{"formula": "underdense amorphous InGaZnO₄ of density 5.24 g/cm³", "case": "Zn atom (bonded to 4 O; 3.16 Å from the defect) at an O vacancy holding one H (charge -1; as H on metal; the missing O was bonded to 1 In, 1 Ga and 1 Zn; nearest metals Ga at 1.8 Å, Zn at 2.1 Å, In at 2.3 Å, Zn at 2.9 Å and Zn at 3.2 Å)", "xc": "LAK on r2SCAN geometries", "remark": "such values missed their lab check; a learned potential made the glass; it may ionize in a larger cell; metals trap two of the electrons, and in HSE06 such forms are almost never as stable as charge +1", "⁶⁷Zn quadrupolar coupling constant C_Q [MHz]": 20.7}